Computed values

compound; case; method; result
Pt(111), with a quarter layer of O in fcc hollows (2×2); recoil ejection of O from the surface, individual trajectory of oxygen recoiling perpendicularly outward from the very top of the slab, initial kinetic energy 4.428 eV, 3 O–Pt bonds to the surface, 0 K, 1.07 nm² cell; r2SCAN molecular dynamics; "O height change z(7.76 fs) − z(0) 0.53 Å; O height change z(18.26 fs) − z(0) 1.05 Å; O height change z(34.55 fs) − z(0) 1.56 Å; O height change z(55.55 fs) − z(0) 2.02 Å"
initially bare cubic TaN(100), then modified (N replaced by O: 5.2 per nm²); recoil ejection of O from the surface, individual trajectory of oxygen recoiling perpendicularly outward from the very top of the slab, initial kinetic energy 9.127 eV, 2 O–Ta bonds to the surface, 0 K, 0.77 nm² cell; r2SCAN molecular dynamics; "O height change z(5.32 fs) − z(0) 0.54 Å; O height change z(11.77 fs) − z(0) 1.06 Å; O height change z(20.36 fs) − z(0) 1.58 Å; O height change z(29.19 fs) − z(0) 2.00 Å; O height change z(43.96 fs) − z(0) 2.58 Å; O height change z(58.46 fs) − z(0) 3.05 Å"